Compound	Space group	Case	Theory	Remark	Result
theta-TaN	No. 187	C incorporated on the N sublattice neighboring a N vacancy, in the lowest-energy configuration along its migration path	RPBE	a rival form or path lies close; a doubtful electronic state; not checked against measurements	relaxation volume 1.0 Å3
monoclinic HfO2	-	Nb incorporated on the Hf sublattice neighboring an interstitial N atom, lowest formation energy configuration for each q	DD-r2SCAN	not checked against measurements	defect relaxation volume in charge state +2 at EF = E_VBM -1.2 Å3; Ω_rel for q = +2 with EF at the conduction-band minimum 1.3 Å3; ∂E^f/∂ε_biax, (001) plane, tensile ε > 0, q = +2, EF = VBM -26 meV/%; strain sensitivity of the charged-state formation energy at the VBM, q = +2, uniaxial tensile stress along [100], signed per unit tensile strain 70 meV/%
C-type Y2O3	-	interstitial W atom, in the lowest-energy configuration along its migration path	r2SCAN	not checked against measurements	defect relaxation volume in charge state +2 at EF = E_VBM 11.0 Å3; Ω_rel for q = +2 with EF at the conduction-band minimum 19.7 Å3
Al2Au	No. 225	Ar trapped at a vacancy of Al, Ar coordination: 4 Au + 6 Al	r2SCAN	rough, from a coarse k-mesh	relaxation volume 16.3 Å3
anatase (TiO2)	-	F incorporated on the O sublattice neighboring Y incorporated on the Ti sublattice, lowest formation energy configuration for each q	r2SCAN	not checked against measurements	relaxation volume of the defect with charge 0 15.8 Å3; biaxial strain coefficient of the formation energy, (001) plane, tensile strain positive, charge state q = 0 -198 meV/%; minimum ∂E_form/∂ε over orientations, uniaxial tension along [100] with lateral relaxation, charge state 0 -119 meV/%; strain sensitivity of the defect formation energy under [100] uniaxial tensile stress, signed maximum over orientations (q = 0) -42 meV/%
4H-SiC	-	Ga incorporated on the Si sublattice neighboring Mg incorporated on the Si sublattice, lowest formation energy configuration for each q	DD-r2SCAN	the spin is unsure; not checked against measurements	defect relaxation volume in charge state -1 at EF = E_VBM 11.9 Å3; Ω_rel for q = -1 with EF at the conduction-band minimum 11.4 Å3; ∂E^f/∂ε_biax, (001) plane, tensile ε > 0, q = -1, EF = VBM -291 meV/%; strain derivative of the defect formation energy for uniaxial stress along [100] (tensile strain positive), charge state -1, EF at the VBM, minimum over defect orientations -127 meV/%; maximum strain derivative of the defect formation energy over orientations, uniaxial tension along [100], charge state -1, Fermi level at the VBM -109 meV/%
CuAu-type In0.5Ga0.5As	-	In on the As site, chemically ordered alloy, most stable configuration at every charge state	DD-r2SCAN	the spin is unsure; not checked against measurements	defect relaxation volume in charge state +2 at EF = E_VBM 19.8 Å3; Ω_rel for q = +2 with EF at the conduction-band minimum 51.7 Å3; ∂E^f/∂ε_biax, (001) plane, tensile ε > 0, q = +2, EF = VBM -171 meV/%; lower limit over orientations of the formation energy vs. tensile strain slope, [100] uniaxial stress in the tetragonal setting, charge +2, Fermi energy at the valence band edge -157 meV/%; strain coefficient of the formation energy (tension positive) for uniaxial loading along [100] of the tetragonal cell with free lateral relaxation, most positive over orientations, charge +2, Fermi level at EV -11 meV/%
α-Al2O3	-	Cl incorporated on the O sublattice neighboring Si incorporated on the Al sublattice, lowest formation energy configuration for each q	HSE06	not checked against measurements	defect relaxation volume in charge state -1 at EF = E_VBM 22.5 Å3; Ω_rel for q = -1 with EF at the conduction-band minimum 14.3 Å3
NiSi	No. 62	interstitial S (S_i) diffusion, minimum-energy state with S replacing and expelling an Ni atom, at the highest saddle for diffusion within the (100) plane, 4 Si and 3 Ni around S, displaced host Ni	r2SCAN	rough, from a coarse k-mesh	relaxation volume 22.5 Å3
monoclinic ZrO2	-	Ga incorporated on the Zr sublattice neighboring N incorporated on the O sublattice, lowest formation energy configuration for each q	r2SCAN	not checked against measurements	defect relaxation volume in charge state +3 at EF = E_VBM 4.4 Å3; Ω_rel for q = +3 with EF at the conduction-band minimum 4.8 Å3
AlTi2N	No. 194	C trapped at a vacancy of Ti, C coordination: 3 Al + 3 Ti	r2SCAN	rough, from a coarse k-mesh	relaxation volume 2.7 Å3
zinc-blende AlAs	No. 216	interstitial Br atom, in the lowest-energy configuration along its migration path	PBEsol	not checked against measurements	defect relaxation volume in charge state +1 at EF = E_VBM 24.8 Å3; Ω_rel for q = +1 with EF at the conduction-band minimum 21.1 Å3
α-quartz GeO2	-	Al incorporated on the Ge sublattice neighboring an interstitial H atom, lowest formation energy configuration for each q	HSEsol	not checked against measurements	defect relaxation volume in charge state +1 at EF = E_VBM 0.5 Å3; Ω_rel for q = +1 with EF at the conduction-band minimum 7.6 Å3
A-type La2O3	-	Ge incorporated on the La sublattice neighboring Y incorporated on the La sublattice, lowest formation energy configuration for each q	HSE06	not checked against measurements	defect relaxation volume in charge state +1 at EF = E_VBM -4.6 Å3; Ω_rel for q = +1 with EF at the conduction-band minimum -3.8 Å3; ∂E^f/∂ε_biax, (001) plane, tensile ε > 0, q = +1, EF = VBM 316 meV/%; strain sensitivity of the charged-state formation energy at the VBM, q = +1, uniaxial tensile stress along [100], signed per unit tensile strain 54 meV/%
beta-Si3N4	P63/m	Ti on Si's site next to interstitial H, in its lowest form at each charge	HSE06	not checked against measurements	defect relaxation volume in charge state -1 at EF = E_VBM 9.6 Å3; Ω_rel for q = -1 with EF at the conduction-band minimum 7.4 Å3; ∂E^f/∂ε_biax, (001) plane, tensile ε > 0, q = -1, EF = VBM -164 meV/%; strain derivative of the defect formation energy for uniaxial stress along [100] (tensile strain positive), charge state -1, EF at the VBM, minimum over defect orientations -100 meV/%; maximum strain derivative of the defect formation energy over orientations, uniaxial tension along [100], charge state -1, Fermi level at the VBM -14 meV/%
wurtzite ZnO	P63mc	Ag on Zn's site next to Si on Zn's site, in its lowest form at each charge	HSE06	not checked against measurements	defect relaxation volume in charge state +2 at EF = E_VBM 7.0 Å3; Ω_rel for q = +2 with EF at the conduction-band minimum 12.2 Å3; ∂E^f/∂ε_biax, (001) plane, tensile ε > 0, q = +2, EF = VBM -164 meV/%; strain derivative of the defect formation energy for uniaxial stress along [100] (tensile strain positive), charge state +2, EF at the VBM, minimum over defect orientations -66 meV/%; maximum strain derivative of the defect formation energy over orientations, uniaxial tension along [100], charge state +2, Fermi level at the VBM -24 meV/%
zinc-blende GaSb	F-43m	Cr on Ga's site, in its lowest form at each charge	DD-r2SCAN	not checked against measurements	relaxation volume of the defect with charge 0 2.3 Å3; lowest (most negative or least positive) strain derivative of the formation energy among defect orientations, (001) biaxial tension, q = 0 -41 meV/%; biaxial strain coefficient of the defect formation energy ((001) plane, tensile positive), highest value over all orientations, charge state 0 7 meV/%; minimum ∂E_form/∂ε over orientations, uniaxial tension along [110] with lateral relaxation, charge state 0 -55 meV/%; strain sensitivity of the defect formation energy under [110] uniaxial tensile stress, signed maximum over orientations (q = 0) 15 meV/%
Rh	No. 225	interstitial N atom neighboring a lattice vacancy	r2SCAN	-	relaxation volume V_rel calculated with a supercell of 216 lattice sites 2.9 Å3; nearest defect atom–Rh distance 1.96 angstrom; N–vacancy-centre distance 1.91 angstrom; Bader charge on the N point-defect atom -0.85 e
MgO	Fm-3m	F on O's site next to a vacancy of O, in the lowest form on its migration path	PBEsol	the pair may not be bound; not checked against measurements	defect relaxation volume in charge state +3 at EF = E_VBM 11.2 Å3; Ω_rel for q = +3 with EF at the conduction-band minimum 40.5 Å3
zircon-type HfSiO4	-	Si on the Hf site neighboring an O vacancy, lowest formation energy configuration for each q	HSE06	not checked against measurements	relaxation volume of the defect with charge 0 -8.3 Å3; biaxial strain coefficient of the formation energy, (001) plane, tensile strain positive, charge state q = 0 285 meV/%; minimum ∂E_form/∂ε over orientations, uniaxial tension along [100] with lateral relaxation, charge state 0 55 meV/%; strain sensitivity of the defect formation energy under [100] uniaxial tensile stress, signed maximum over orientations (q = 0) 216 meV/%
wurtzite BeO	-	interstitial Ga atom, in the lowest-energy configuration along its migration path	PBEsol	not checked against measurements	defect relaxation volume in charge state +3 at EF = E_VBM 17.1 Å3; Ω_rel for q = +3 with EF at the conduction-band minimum 40.2 Å3
zinc-blende BN	-	interstitial Al atom, in the lowest-energy configuration along its migration path	HSE06	not checked against measurements	defect relaxation volume in charge state +3 at EF = E_VBM 15.9 Å3; Ω_rel for q = +3 with EF at the conduction-band minimum 17.5 Å3
wurtzite GaN	No. 186	F incorporated on the N sublattice neighboring S incorporated on the N sublattice, lowest formation energy configuration for each q	DD-r2SCAN	the pair may not be bound; not checked against measurements	defect relaxation volume in charge state +3 at EF = E_VBM 20.0 Å3; Ω_rel for q = +3 with EF at the conduction-band minimum 38.1 Å3; ∂E^f/∂ε_biax, (001) plane, tensile ε > 0, q = +3, EF = VBM -505 meV/%; strain derivative of the defect formation energy for uniaxial stress along [100] (tensile strain positive), charge state +3, EF at the VBM, minimum over defect orientations -172 meV/%; maximum strain derivative of the defect formation energy over orientations, uniaxial tension along [100], charge state +3, Fermi level at the VBM -169 meV/%
zinc-blende InP	-	interstitial In, lowest formation energy configuration for each q	r2SCAN	-	defect relaxation volume in charge state +1 at EF = E_VBM 32.2 Å3; Ω_rel for q = +1 with EF at the conduction-band minimum 45.9 Å3; ∂E^f/∂ε_biax, (001) plane, tensile ε > 0, q = +1, EF = VBM -125 meV/%; strain sensitivity of the charged-state formation energy at the VBM, q = +1, uniaxial tensile stress along [110], signed per unit tensile strain -62 meV/%